DFT results

Formula & Symmetry & Theory & Result \\
\hline
Ba₂Se₃ (barium selenide) & C2/m & r²SCAN + spin-orbit coupling & spin-orbit-induced spin splitting in the valence band 0.00 meV; valence-band spin-splitting strength αv 0.00 eV Å; energy separation of the spin-split conduction bands 0.00 meV; linear spin-splitting coefficient of the conduction band 0.00 eV Å \\
Zr₃O₃N₂ & Cmc2₁ & r²SCAN + spin-orbit coupling & spin-orbit-induced spin splitting in the valence band 5 meV; energy separation of the spin-split conduction bands 5 meV \\
Ba₂CuReO₆ (barium copper rhenium oxide) & R3̄m & r²SCAN + spin-orbit coupling & spin-orbit-induced spin splitting in the valence band 0.00 meV; valence-band spin-splitting strength αv 0.00 eV Å; energy separation of the spin-split conduction bands 0.00 meV; linear spin-splitting coefficient of the conduction band 0.00 eV Å \\
Y(NH₃)(BH₄)₃ (yttrium borohydride monoammoniate) & Cmc2₁ & r²SCAN + spin-orbit coupling & spin-orbit-induced spin splitting in the valence band 0.00 meV; energy separation of the spin-split conduction bands 0.00 meV \\
BS & R3m & r²SCAN + spin-orbit coupling & spin-orbit-induced spin splitting in the valence band 0.00 meV; energy separation of the spin-split conduction bands 0.00 meV \\
Zn₄V₂O₉ (zinc vanadium oxide) & P2₁ & r²SCAN + spin-orbit coupling & spin-orbit-induced spin splitting in the valence band 1 meV; energy separation of the spin-split conduction bands 1 meV \\
NaCaRhCl₆ (sodium calcium rhodium chloride) & P3̄1c & r²SCAN + spin-orbit coupling & spin-orbit-induced spin splitting in the valence band 0.00 meV; valence-band spin-splitting strength αv 0.00 eV Å; energy separation of the spin-split conduction bands 0.00 meV; linear spin-splitting coefficient of the conduction band 0.00 eV Å \\
Cs₂CuCl₇ (cesium copper chloride) & I4/mmm & r²SCAN + spin-orbit coupling & spin-orbit-induced spin splitting in the valence band 0.00 meV; valence-band spin-splitting strength αv 0.00 eV Å; energy separation of the spin-split conduction bands 0.00 meV; linear spin-splitting coefficient of the conduction band 0.00 eV Å \\
ThHSI & R3m & r²SCAN + spin-orbit coupling & spin-orbit-induced spin splitting in the valence band 140 meV; energy separation of the spin-split conduction bands 53 meV \\
AgNbO(SeO₃)₂ & Cmcm & r²SCAN + spin-orbit coupling & spin-orbit-induced spin splitting in the valence band 0.00 meV; valence-band spin-splitting strength αv 0.00 eV Å; energy separation of the spin-split conduction bands 0.00 meV; linear spin-splitting coefficient of the conduction band 0.00 eV Å \\
C₁₈H₁₂Br₂F₄N₂ & P1̄ & r²SCAN + spin-orbit coupling & spin-orbit-induced spin splitting in the valence band 0.00 meV; valence-band spin-splitting strength αv 0.00 eV Å; energy separation of the spin-split conduction bands 0.00 meV; linear spin-splitting coefficient of the conduction band 0.00 eV Å \\
Ba₂HfSeS₃ & Immm & r²SCAN + spin-orbit coupling & spin-orbit-induced spin splitting in the valence band 0.00 meV; valence-band spin-splitting strength αv 0.00 eV Å; energy separation of the spin-split conduction bands 0.00 meV; linear spin-splitting coefficient of the conduction band 0.00 eV Å \\